Computed values

adsorbed Ir monomer on Ru(0001) with a complete H adlayer occupying the threefold fcc sites
functional: RPBE
remark: the same calculation in r2SCAN+rVV10 missed its lab check on metal adatoms; the adatom is metastable, as it's lower once it enters or rearranges the surface
adatom adsorption energy, E_ads = E(slab+atom) − E(slab) − E(atom): -3.997 eV

single Cu adatom on the Ta(110) surface whose outermost layer is one-quarter Ge
functional: DFT (PBEsol)
remark: the same calculation in r2SCAN+rVV10 missed its lab check on metal adatoms; the clean slab's structure differs between functionals; the added element's arrangement is assumed
adatom adsorption energy, E_ads = E(slab+atom) − E(slab) − E(atom): -3.834 eV

adsorbed Ir monomer on the half-monolayer (2×1) phase of O on Mo(110) (O in threefold hollow sites)
functional: r2SCAN+rVV10
remark: this method missed its lab check on metal adatoms; the adatom is metastable, as it's lower once it enters or rearranges the surface
adatom adsorption energy, E_ads = E(slab+atom) − E(slab) − E(atom): -5.814 eV

Ag_1 on Cu(100)
functional: r2SCAN+rVV10
remark: this method missed its lab check on metal adatoms
adatom adsorption energy, E_ads = E(slab+atom) − E(slab) − E(atom): -2.836 eV

single Ru adatom on 1 ML pseudomorphic Mo/W(110)
functional: RPBE
remark: the same calculation in r2SCAN+rVV10 missed its lab check on metal adatoms; the added element's arrangement is assumed
adatom adsorption energy, E_ads = E(slab+atom) − E(slab) − E(atom): -5.755 eV